Computed values

According to DFT (r2SCAN), Co3Ni in Pm-3m, #221 has an interband imaginary permittivity ε″ at 3 eV of 18 and an interband imaginary permittivity ε″ at 5 eV of 4.0.
At the DFT (r2SCAN) level, Ta4Mn2Si5 in Ibam, #72 shows an EFG tensor eigenvalue Vzz for Mn of -5.22 ×10²¹ V/m², an asymmetry parameter of the electric field gradient at Mn of 0.72, a Mn NQCC (absolute value) of 41.7 MHz and a highest zero-field quadrupole resonance frequency of the Mn nuclei of 11.6 MHz.
According to r²SCAN+rVV10, AsTe5 in Cmmm, #65 has a V/N of 30.1 Å³ per atom.
According to DFT (r2SCAN), Sr3Sn2O7 in Cmcm, #63 has a mass density of 5.97 g/cm3.